Simulation summary

* FeNiCdZn (Pmm2, orthorhombic): MACE-MPA-0 (machine-learned potential) bulk modulus K 104 GPa
* CuInSe<sub>2</sub> (R3m, rhombohedral), -1.5% isotropic strain within the (10-10) plane: DFT-PBE near-Fermi-level density of states (DOS, window half-width ≈ 0.2 eV) 0.136 states/eV per atom, strain energy 2.962 meV/atom, mean in-plane stress σ<sub>∥</sub> (positive = tensile) -1.235 GPa
* ZnSe, in the unit cell of ZnS: DFT-PBE bulk modulus K 111 GPa [expt.: unstrained ZnSe (F-43m): bulk modulus = 64 GPa]
* Mn<sub>2</sub>Fe<sub>5</sub>PtB<sub>4</sub> (Pm, monoclinic): PET-OMat-S (machine-learned potential) volume 9.6 Å3/atom
* InSbSeTe<sub>2</sub>, 2D sheet, in the unit cell of BiSbSeTe<sub>2</sub>: LAK theoretical smallest direct gap 1.119 eV
* WTeSe, 2D sheet, in the unit cell of WTeS: hybrid DFT (HSE06) EA 3.26 eV
* HgZnS<sub>2</sub> (P3m1, trigonal), uniaxial strain ∥ [0001]: -0.8%: PW91 volume 23.0 Å3/atom
* NbMoCo6 (P-6m2): DFT-PBE lattice parameter along the a axis 5.132 Å, cell length c 4.113 Å, mass density 9.602 g/cm³, avg. NN distance r<sub>NN</sub> 2.490 Å, shortest bond length from Nb to its first coordination sphere 2.566 Å, longest Nb bond length in the first coordination shell 2.580 Å